Q: What does r2SCAN ΔSCF on r2SCAN+rVV10 geometries give for a surface W atom (bonded to 2 O and 10 W, and to Cl of the adsorbate; 1.1 Å below the adsorbate-free surface's top heavy atom; one of 2 alike) beside the adsorbed product of the step TiCl4 → TiCl3* + Cl* on W(110) with one threefold-site O atom per two top-layer W atoms (2×1 periodicity) (surface concentration Γ = 0.88 nm⁻²) (remark: its lab check passed, but had no case like this; the product may have lower forms)?
A: The core-level W 4f7/2 binding energy (from the Fermi level, calibrated to one measured line) is 31.86 eV, the core-level W 4f7/2 binding-energy shift (relative to the substrate's own line) is 0.47 eV, the initial-state part of the W 4f7/2 shift (relative to the substrate's own line) is 0.56 eV and the final-state (screening) part of the W 4f7/2 shift (relative to the substrate's own line) is -0.09 eV.